Calculated properties

Formula & Case & Method & Remark & ⁶⁷Zn quadrupole coupling C_Q (eQV_zz/h) [MHz] & EFG tensor asymmetry \\
\hline
a-InGaZnO$_{4}$ (cooling rate 270 K/ps) & Zn atom (bonded to 4 O; 3.81 Å from the defect) at interstitial H (charge -1; as H on metal; nearest metals Zn at 1.7 Å, In at 1.8 Å, Zn at 2.9 Å, Ga at 3.2 Å and In at 3.4 Å) & r2SCAN meta-GGA & such values missed their lab check; a learned potential made the glass; usually not the lowest form at this charge; includes a lasting rearrangement of the glass & -18.6 & 0.66 \\